Task: estimate the DFT-r2SCAN result for an O atom (of a hydroxyl; neighbours Ga at 1.85 Å (which has 4 O), In at 2.15 Å (3 O); H at 0.998 Å; 1.0 Å from the defect) at interstitial H (charge -1; as a hydroxyl; nearest metals Ga at 2.5 Å, Zn at 2.5 Å, In at 2.7 Å, Zn at 3.0 Å and In at 3.1 Å) in low-density amorphous InGaZnO4 (5.24 g/cm³) (remark: such values missed their lab check; a learned potential made the glass; it may ionize in a larger cell; metals trap two of the electrons, and in HSE06 such forms are almost never as stable as charge +1; includes a lasting rearrangement of the glass).
Answer: ¹⁷O quadrupolar coupling constant C_Q 6.89 MHz and EFG tensor asymmetry 0.55

Q: What does rev-vdW-DF2//r2SCAN+rVV10 give for SiF4 on an a-SiO2 surface with an OH density of 4.1 nm⁻² (intact molecule, surface coverage 0.69 nm^-2) (remark: the same calculation in r2SCAN+rVV10 missed its lab check; one small patch, and a learned potential made the glass; the surface is metastable, as it has a lower form)?
A: The adsorption energy E_ads (negative = exothermic) is -0.41 eV.

Task: estimate the PBEsol + Landauer transport result for the C atom occupying a grain-boundary interstice in hcp Ru, asymmetric 86° boundary, (8 -9 1 5)/(4 -3 -1 -15) (site ranked 26 of 84 by stability with a machine-learned interatomic potential (1 = most stable), 0.97 solute atoms/nm²) (remark: the same calculation in r2SCAN missed its lab check on pure metals' clean boundaries).
Answer: change in specific resistance relative to the clean grain boundary -0.012 fΩ m², AR 0.804 fΩ m², average reflection probability R for electrons incident from the (8 -9 1 5) grain 53.8 %, average reflection probability R for electrons incident from the (4 -3 -1 -15) grain 59.7 % and Landauer–Büttiker conductance per unit area 0.7060 ×10¹⁵ S/m²

Task: estimate the HSE06-D3(BJ)//r2SCAN+rVV10 result for the reaction O-H* + O-Hf(NEtMe)3* → (O)2Hf(NEtMe)2* + HNEtMe (later ligand exchange; following O-H* + Hf(NEtMe)4 → O-Hf(NEtMe)3* + HNEtMe; the grafted Hf is bonded to two O and one OH of the surface) on amorphous HfO2 with 6.7 OH/nm² (1.19 nm² surface cell) (remark: r2SCAN+rVV10 missed its lab check on barriers; one patch of a glass that a learned potential made; other bonds change too).
Answer: max(E_j − E_i) over all states i and later states j of the reaction path, including the desorbed state 1.12 eV